Relaxed structures from a DFT study of the Sb vacancy at the Al core of the 30° Shockley partial in AlSb (F-43m)

They can include metastable forms and reference structures, such as a clean host or a free molecule. Learned potentials proposed many of the starting structures, and made any amorphous part.

The defect in the dipole's cell (Al288Sb287, net moment 1 μB), relaxed in r2SCAN:
575
Lattice="23.3494 -21.4254 1.0394 22.1577 21.4254 -0.9375 0 0 17.4789" pbc="T T T"
Sb 13.609 10.249 -0.4
Al 16.149 11.139 -0.267
Al 31.301 11.128 -0.337
Sb 18.731 6.683 -0.21
Sb 26.312 6.671 -0.167
Al 21.26 7.564 -0.17
Al 28.82 7.563 -0.223
Sb 21.23 10.238 -0.187
Sb 28.793 10.229 -0.233
Al 23.755 11.125 -0.178
Sb 16.173 13.827 -0.247
Al 18.716 14.702 -0.16
Al 26.276 14.691 -0.174
Sb 23.89 3.107 -0.087
Al 18.805 4.009 -0.138
Al 26.404 4.001 -0.114
Sb 23.757 13.8 -0.143
Sb 18.776 17.38 -0.077
Sb 26.3 17.366 -0.094
Al 24.017 0.435 0.046
Al 16.574 0.451 0.036
Al 21.314 18.286 -0.041
Sb 14.116 -0.491 0.102
Al 33.565 4.279 0.117
Al 14.145 -3.172 0.284
Al 29.276 -3.119 0.262
Sb 31.911 -7.555 0.424
Sb 34.471 -3.902 0.429
Al 11.691 -6.867 0.492
Al 34.442 -6.613 0.526
Sb 11.713 -4.239 0.5
Sb 9.144 -7.642 0.642
Al 6.65 -3.152 0.779
Al 37.028 -3.069 0.912
Sb 6.696 -0.461 0.96
Al 4.243 0.479 1.049
Sb 44.846 -0.455 1.158
Al 42.348 0.452 1.208
Sb 4.597 3.14 1.31
Sb 37.178 -0.409 1.361
Al 7.173 4.002 1.399
Al 37.584 4.094 1.532
Sb 7.232 6.686 1.494
Sb 37.613 6.745 1.645
Al 9.785 7.545 1.696
Sb 12.442 3.071 1.818
Sb 32.568 10.298 1.842
Al 12.34 11.169 1.76
Sb 35.108 3.214 1.869
Sb 14.912 6.68 1.867
Al 32.561 7.648 1.854
Sb 17.428 10.251 1.932
Sb 10.438 -0.675 2.003
Al 14.973 4 1.951
Sb 22.531 6.673 2.025
Sb 30.079 6.69 1.965
Al 17.448 7.57 1.961
Al 25.049 7.56 2.021
Sb 25.016 10.232 2.004
Al 19.963 11.13 1.996
Al 27.533 11.12 1.963
Sb 19.976 13.808 2.028
Sb 27.527 13.789 1.993
Sb 20.09 3.116 2.07
Sb 27.616 3.102 2.106
Al 22.612 4.001 2.088
Al 30.096 4.022 2.095
Al 22.506 14.698 2.052
Sb 22.553 17.375 2.135
Al 25.079 18.282 2.118
Sb 25.308 -0.462 2.232
Sb 32.719 -0.471 2.161
Al 12.828 0.44 2.224
Al 20.26 0.447 2.237
Al 27.816 0.432 2.206
Sb 20.285 -18.288 2.3
Al 22.84 -17.393 2.31
Sb 17.761 -0.453 2.27
Sb 22.965 -14.72 2.419
Al 25.5 -13.83 2.44
Al 22.992 -6.69 2.445
Sb 22.934 -4.017 2.375
Al 17.887 -3.126 2.392
Al 25.454 -3.133 2.385
Al 17.969 -13.802 2.486
Sb 25.534 -11.152 2.474
Sb 17.974 -11.135 2.52
Al 28.07 -10.267 2.529
Al 20.493 -10.249 2.473
Sb 20.473 -7.577 2.458
Sb 28.067 -7.588 2.501
Al 15.431 -6.711 2.533
Sb 15.389 -4.039 2.479
Sb 30.559 -4.02 2.49
Al 33.086 -3.099 2.548
Al 30.6 -6.698 2.586
Al 10.41 -3.287 2.62
Sb 33.161 -11.18 2.686
Al 12.948 -10.3 2.658
Sb 12.935 -7.644 2.691
Sb 35.713 -7.555 2.742
Al 35.042 0.658 2.654
Al 7.882 -6.755 2.844
Sb 7.892 -4.092 2.913
Al 38.263 -6.705 2.977
Al 8.166 0.438 3.038
Sb 38.327 -4.027 3.066
Al 40.887 -3.148 3.166
Sb 3.047 -0.46 3.229
Al 0.557 0.458 3.283
Sb 41.14 -0.478 3.39
Al 38.65 0.396 3.485
Sb 8.498 3.075 3.568
Sb 38.786 3.1 3.676
Al 11.08 3.91 3.939
Sb 11.07 6.616 3.908
Al 36.368 7.625 3.854
Sb 33.833 6.819 4.014
Al 13.607 7.551 4.028
Sb 13.609 10.248 3.971
Al 33.851 4.183 4.054
Sb 28.797 10.248 4.142
Al 16.15 11.134 4.109
Al 31.304 11.158 4.052
Sb 16.173 13.818 4.137
Sb 16.274 3.115 4.177
Sb 31.419 3.102 4.219
Al 18.807 4.005 4.241
Sb 18.731 6.682 4.163
Sb 26.316 6.676 4.209
Al 21.261 7.562 4.206
Al 28.823 7.581 4.161
Sb 21.235 10.238 4.184
Al 23.761 11.127 4.196
Sb 23.769 13.804 4.226
Al 18.715 14.695 4.218
Al 26.293 14.698 4.198
Sb 23.871 3.107 4.296
Al 26.372 4.004 4.292
Sb 18.774 17.372 4.313
Sb 26.341 17.376 4.271
Al 21.312 18.277 4.339
Sb 21.543 -0.452 4.423
Sb 29.017 -0.467 4.437
Al 16.45 0.448 4.422
Al 24.047 0.437 4.412
Al 31.511 0.404 4.373
Sb 24.118 -18.287 4.488
Al 26.672 -17.391 4.531
Sb 13.942 -0.469 4.498
Al 19.131 -17.399 4.556
Sb 26.766 -14.714 4.627
Al 21.726 -13.822 4.619
Sb 24.258 -7.582 4.64
Al 19.212 -6.687 4.645
Sb 19.154 -4.016 4.581
Sb 26.73 -4.027 4.594
Al 21.663 -3.124 4.551
Al 29.253 -3.131 4.641
Sb 19.207 -14.721 4.652
Al 29.312 -13.835 4.707
Sb 21.747 -11.146 4.656
Sb 29.352 -11.149 4.726
Al 24.272 -10.258 4.658
Al 16.724 -10.247 4.718
Sb 16.7 -7.58 4.71
Al 26.786 -6.702 4.673
Al 14.11 -3.141 4.651
Sb 14.216 -11.151 4.821
Al 31.894 -10.262 4.848
Sb 31.913 -7.564 4.793
Sb 34.482 -3.915 4.791
Al 11.649 -6.711 4.861
Al 34.447 -6.623 4.894
Sb 11.614 -4.031 4.87
Sb 9.139 -7.607 5.019
Al 6.712 -3.156 5.15
Al 37.066 -3.107 5.251
Sb 6.931 -0.471 5.259
Al 35.114 0.705 5.266
Al 4.414 0.449 5.367
Sb 44.818 -0.466 5.558
Al 42.324 0.445 5.624
Sb 37.434 -0.479 5.7
Sb 4.612 3.126 5.663
Al 7.185 3.986 5.749
Al 37.609 4.094 5.888
Sb 7.24 6.674 5.85
Sb 37.634 6.749 6.005
Al 9.79 7.537 6.061
Al 12.339 11.167 6.131
Sb 12.413 3.056 6.197
Sb 35.131 3.227 6.15
Sb 14.903 6.669 6.241
Al 32.573 7.655 6.22
Sb 32.57 10.304 6.223
Al 14.95 3.984 6.327
Sb 30.093 6.688 6.331
Al 17.44 7.562 6.333
Sb 17.427 10.243 6.306
Al 27.538 11.117 6.345
Al 30.15 4.015 6.391
Sb 22.538 6.674 6.401
Al 25.058 7.558 6.401
Sb 25.02 10.23 6.38
Al 19.963 11.125 6.366
Sb 19.983 13.801 6.398
Sb 27.527 13.786 6.373
Al 22.512 14.697 6.419
Sb 32.965 -0.398 6.507
Sb 20.098 3.119 6.45
Sb 27.654 3.108 6.472
Al 22.622 4.001 6.483
Sb 22.572 17.373 6.501
Al 25.099 18.286 6.477
Sb 25.284 -0.461 6.628
Sb 17.764 -0.448 6.6
Al 20.264 0.448 6.587
Al 27.782 0.435 6.613
Sb 20.384 -18.299 6.722
Al 22.906 -17.391 6.705
Al 12.649 0.413 6.676
Sb 22.982 -14.715 6.796
Al 25.511 -13.819 6.815
Sb 25.545 -11.141 6.846
Al 20.498 -10.242 6.847
Sb 20.471 -7.57 6.835
Al 22.991 -6.687 6.82
Sb 15.377 -4.025 6.834
Sb 22.929 -4.014 6.752
Al 17.878 -3.12 6.753
Al 25.448 -3.131 6.761
Al 17.984 -13.795 6.852
Sb 17.981 -11.127 6.894
Al 28.08 -10.257 6.901
Sb 28.081 -7.576 6.871
Al 15.428 -6.695 6.895
Sb 30.589 -3.995 6.852
Al 33.118 -3.053 6.898
Al 12.941 -10.275 7.009
Sb 12.928 -7.619 7.011
Al 30.616 -6.68 6.951
Sb 33.162 -11.188 7.057
Sb 35.709 -7.558 7.117
Al 10.39 -3.236 7.139
Al 7.884 -6.761 7.241
Sb 7.885 -4.1 7.321
Al 38.257 -6.703 7.359
Sb 38.307 -4.02 7.458
Al 40.869 -3.142 7.546
Sb 3.12 -0.455 7.538
Al 8.053 0.452 7.549
Sb 10.423 -0.646 7.603
Al 0.625 0.455 7.616
Sb 41.064 -0.466 7.807
Al 38.571 0.474 7.931
Sb 8.459 3.096 7.954
Sb 38.818 3.146 8.04
Al 36.38 7.628 8.213
Al 11.055 3.905 8.314
Al 33.858 4.118 8.327
Sb 11.063 6.613 8.283
Sb 13.608 10.249 8.342
Sb 33.862 6.767 8.358
Al 13.599 7.55 8.398
Al 31.318 11.114 8.45
Sb 16.274 3.109 8.544
Sb 18.73 6.684 8.533
Al 28.847 7.553 8.536
Sb 28.805 10.223 8.519
Al 16.149 11.134 8.48
Sb 16.177 13.819 8.509
Sb 31.417 3.139 8.575
Al 18.796 4.009 8.608
Sb 26.332 6.668 8.588
Al 21.259 7.565 8.575
Sb 21.232 10.24 8.556
Al 23.756 11.129 8.565
Sb 23.762 13.804 8.599
Al 18.721 14.695 8.584
Al 26.282 14.7 8.569
Sb 26.319 17.374 8.648
Al 31.635 0.477 8.661
Sb 23.92 3.112 8.681
Al 26.448 3.998 8.683
Sb 18.788 17.371 8.673
Al 21.328 18.281 8.702
Sb 14.058 -0.469 8.832
Sb 21.508 -0.445 8.805
Sb 29.126 -0.448 8.773
Al 16.527 0.444 8.785
Al 24.02 0.439 8.799
Sb 24.157 -18.291 8.882
Al 19.168 -17.387 8.929
Al 26.702 -17.395 8.902
Al 21.653 -3.117 8.924
Sb 19.217 -14.711 9.022
Sb 26.777 -14.716 8.994
Al 21.735 -13.816 8.99
Sb 21.758 -11.14 9.025
Al 24.281 -10.25 9.029
Sb 24.27 -7.574 9.009
Al 19.201 -6.679 9.017
Al 26.798 -6.689 9.04
Sb 19.139 -4.006 8.952
Sb 26.749 -4.012 8.961
Al 14.113 -3.146 9.024
Al 29.276 -3.118 9.001
Al 29.324 -13.843 9.071
Sb 29.357 -11.155 9.095
Al 16.715 -10.239 9.086
Sb 16.686 -7.57 9.081
Sb 14.202 -11.132 9.186
Al 31.896 -10.263 9.217
Sb 31.909 -7.565 9.163
Al 11.683 -6.82 9.239
Sb 11.676 -4.192 9.247
Sb 34.462 -3.914 9.159
Al 34.44 -6.621 9.267
Sb 9.151 -7.65 9.402
Al 6.671 -3.128 9.525
Al 37.021 -3.078 9.633
Sb 6.752 -0.442 9.711
Al 4.288 0.469 9.781
Sb 44.888 -0.463 9.901
Al 42.395 0.446 9.959
Sb 37.213 -0.415 10.076
Sb 4.601 3.136 10.053
Al 7.176 3.997 10.136
Al 37.645 4.091 10.246
Sb 7.235 6.683 10.233
Sb 37.632 6.751 10.377
Al 9.788 7.541 10.435
Sb 35.132 3.349 10.492
Al 12.34 11.173 10.503
Sb 12.426 3.057 10.562
Sb 14.906 6.675 10.607
Al 32.65 7.527 10.629
Sb 32.6 10.21 10.61
Al 14.952 3.992 10.689
Sb 30.13 6.671 10.715
Al 17.44 7.566 10.702
Sb 17.426 10.247 10.677
Sb 25.016 10.231 10.746
Al 19.96 11.13 10.737
Al 27.534 11.118 10.704
Sb 27.526 13.787 10.735
Sb 20.086 3.115 10.812
Al 22.609 3.999 10.835
Sb 22.531 6.672 10.766
Al 25.051 7.56 10.762
Sb 19.977 13.808 10.773
Al 22.506 14.701 10.792
Sb 10.369 -0.657 10.89
Sb 32.772 -0.436 10.926
Sb 27.771 3.118 10.874
Al 30.311 4.008 10.852
Sb 22.56 17.377 10.881
Al 25.087 18.285 10.856
Sb 17.73 -0.449 11.018
Sb 25.336 -0.448 10.976
Al 12.751 0.415 10.988
Al 20.236 0.445 10.981
Al 27.851 0.444 10.953
Sb 20.373 -18.298 11.113
Al 22.902 -17.393 11.085
Sb 22.943 -4.006 11.115
Al 17.87 -3.121 11.136
Al 25.466 -3.12 11.128
Sb 22.983 -14.716 11.168
Al 17.977 -13.791 11.216
Al 25.515 -13.825 11.184
Sb 25.545 -11.145 11.217
Al 20.501 -10.239 11.211
Sb 20.479 -7.567 11.197
Sb 28.077 -7.579 11.241
Al 22.999 -6.68 11.185
Sb 15.367 -4.024 11.218
Sb 30.575 -4.002 11.226
Al 35.081 0.82 11.186
Sb 17.985 -11.124 11.255
Al 28.079 -10.26 11.268
Al 15.419 -6.697 11.277
Al 30.609 -6.684 11.322
Al 33.104 -3.077 11.281
Sb 33.163 -11.181 11.429
Al 12.938 -10.281 11.399
Sb 12.921 -7.623 11.435
Al 10.395 -3.233 11.402
Sb 35.711 -7.549 11.487
Al 7.88 -6.75 11.591
Al 38.258 -6.687 11.723
Sb 7.89 -4.092 11.663
Sb 38.311 -3.999 11.812
Al 40.883 -3.148 11.902
Al 8.176 0.432 11.867
Sb 3.074 -0.456 11.97
Al 0.581 0.456 12.032
Sb 41.146 -0.479 12.124
Al 38.661 0.407 12.204
Sb 8.479 3.084 12.321
Sb 38.755 3.095 12.422
Al 36.354 7.626 12.581
Al 11.061 3.903 12.674
Sb 11.069 6.612 12.652
Sb 13.608 10.248 12.711
Sb 33.915 6.593 12.806
Al 13.603 7.549 12.767
Al 16.146 11.14 12.849
Al 31.318 11.133 12.777
Sb 16.258 3.107 12.913
Sb 18.724 6.676 12.901
Sb 26.326 6.671 12.942
Al 21.254 7.561 12.941
Al 28.836 7.571 12.88
Sb 21.23 10.236 12.923
Sb 28.804 10.239 12.876
Al 23.755 11.128 12.932
Sb 16.169 13.828 12.877
Al 26.287 14.698 12.934
Sb 23.898 3.109 13.024
Sb 31.703 3.13 13.032
Al 34.397 3.876 13.019
Al 18.79 3.999 12.976
Al 26.411 3.998 13.003
Sb 23.765 13.804 12.966
Al 18.711 14.702 12.959
Sb 26.333 17.376 13.016
Al 24.048 0.439 13.142
Al 31.565 0.45 13.144
Sb 18.765 17.38 13.056
Al 21.304 18.283 13.077
Sb 21.544 -0.452 13.154
Sb 29.07 -0.446 13.181
Al 16.418 0.44 13.182
Sb 24.144 -18.29 13.266
Al 19.112 -17.393 13.315
Al 26.69 -17.389 13.284
Sb 19.153 -4.019 13.315
Sb 26.752 -4.012 13.334
Al 21.663 -3.124 13.288
Sb 13.898 -0.47 13.275
Sb 19.199 -14.721 13.388
Sb 26.774 -14.711 13.372
Al 21.723 -13.823 13.36
Al 29.318 -13.829 13.446
Sb 21.747 -11.146 13.394
Al 24.275 -10.253 13.398
Sb 16.699 -7.586 13.444
Sb 24.266 -7.576 13.379
Al 19.21 -6.691 13.383
Al 26.797 -6.689 13.413
Al 14.097 -3.139 13.404
Al 29.281 -3.111 13.384
Sb 14.215 -11.154 13.547
Sb 29.357 -11.142 13.467
Al 16.722 -10.255 13.452
Sb 31.914 -7.552 13.533
Sb 34.47 -3.898 13.532
Al 31.897 -10.253 13.589
Al 11.641 -6.71 13.618
Al 34.445 -6.612 13.64
Sb 11.602 -4.03 13.636
Sb 9.14 -7.628 13.754
Al 35.12 1.04 13.84
Al 6.701 -3.156 13.887
Al 37.022 -3.044 13.978
Sb 6.896 -0.472 14.044
Al 4.393 0.455 14.139
Sb 44.802 -0.458 14.295
Sb 37.334 -0.371 14.399
Al 42.303 0.452 14.365
Sb 4.617 3.13 14.418
Al 37.115 3.934 14.417
Al 7.182 4.004 14.491
Sb 7.239 6.688 14.596
Sb 37.546 6.617 14.712
Al 9.791 7.545 14.8
Sb 12.394 3.042 14.946
Al 32.585 7.604 14.889
Sb 32.58 10.262 14.945
Al 12.341 11.173 14.87
Sb 14.896 6.66 14.98
Sb 17.423 10.239 15.042
Al 14.941 3.972 15.065
Al 30.194 4.026 15.067
Sb 22.532 6.672 15.131
Sb 30.092 6.69 15.063
Al 17.435 7.557 15.07
Al 25.051 7.558 15.122
Sb 25.014 10.229 15.112
Al 19.959 11.123 15.103
Al 27.531 11.113 15.069
Sb 19.978 13.801 15.136
Sb 27.519 13.781 15.107
Sb 20.092 3.115 15.176
Sb 27.688 3.109 15.185
Al 22.613 4 15.195
Al 22.506 14.698 15.157
Sb 22.559 17.375 15.241
Al 25.084 18.285 15.216
Sb 17.778 -0.458 15.329
Sb 33.087 -0.24 15.265
Al 20.272 0.446 15.318
Al 27.782 0.436 15.333
Sb 25.285 -0.463 15.356
Sb 20.343 -18.294 15.482
Al 22.88 -17.387 15.457
Sb 22.976 -14.711 15.537
Sb 22.929 -4.024 15.486
Al 17.885 -3.13 15.491
Al 25.45 -3.135 15.496
Al 12.658 0.414 15.504
Al 17.915 -13.871 15.582
Al 25.51 -13.812 15.554
Sb 17.946 -11.185 15.626
Sb 25.55 -11.132 15.585
Al 20.469 -10.276 15.582
Al 28.088 -10.239 15.64
Sb 20.461 -7.597 15.57
Sb 28.102 -7.55 15.61
Al 15.432 -6.712 15.632
Al 22.982 -6.701 15.556
Sb 15.387 -4.041 15.566
Sb 30.641 -3.93 15.596
Al 12.944 -10.299 15.737
Sb 12.935 -7.646 15.745
Al 30.641 -6.635 15.692
Al 33.185 -2.952 15.652
Sb 33.164 -11.18 15.796
Sb 35.709 -7.55 15.856
Al 10.38 -3.284 15.92
Al 7.875 -6.77 15.962
Al 38.249 -6.671 16.086
Sb 7.867 -4.111 16.056
Sb 38.283 -3.975 16.179
Al 40.848 -3.119 16.28
Sb 3.084 -0.455 16.29
Al 7.99 0.474 16.319
Al 0.594 0.459 16.36
Sb 10.366 -0.667 16.526
Sb 40.996 -0.436 16.535
Al 38.484 0.497 16.672
Sb 8.455 3.108 16.697
Sb 38.52 3.176 16.656
Al 36.402 7.598 16.933
Sb 11.062 6.622 17.024
Al 11.055 3.918 17.057
Sb 33.849 6.816 17.094
Al 13.602 7.551 17.137
Sb 16.281 3.111 17.279
Sb 31.275 3.112 17.334
Al 31.612 0.455 17.398
Sb 21.511 -0.454 17.534
Sb 29.1 -0.45 17.502
Sb 24.145 -18.289 17.621
Al 18.97 -17.399 17.611
Al 26.691 -17.388 17.642
Sb 26.773 -14.711 17.734
Al 21.704 -13.833 17.723
Sb 24.264 -7.582 17.746
Sb 19.144 -4.021 17.686
Sb 26.747 -4.016 17.698
Al 21.655 -3.126 17.658
Sb 19.171 -14.73 17.755
Al 29.319 -13.835 17.813
Sb 21.739 -11.155 17.761
Sb 29.356 -11.147 17.835
Al 16.711 -10.263 17.82
Al 24.268 -10.26 17.765
Sb 16.689 -7.592 17.815
Al 19.201 -6.695 17.753
Al 26.794 -6.694 17.777
Sb 14.198 -11.162 17.916
Al 31.895 -10.255 17.954
